DFT results

Q: What does PBEsol give for HfO2: polar orthorhombic HfO2 with 1 La, 1 O, 1 Y and 2 H added, and 2 Hf removed, in charge state −2, structure 2a4e86?
A: The energy relative to the starting structure is -0.77 eV.

Task: estimate the r2SCAN meta-GGA result for Si: silicon with 3 Si removed, in charge state −2, structure e8e39d.
Answer: energy relative to the starting structure -1.46 eV

Q: What does r2SCAN meta-GGA give for In2O3: In2O3 with 1 N, 2 O and 1 H added, structure 66b48b?
A: The energy relative to the starting structure is -0.12 eV.

Task: estimate the PBEsol result for Al2O3: α-Al2O3 with 1 O and 1 H added, in charge state −1, structure 8867c4.
Answer: energy relative to the starting structure -0.68 eV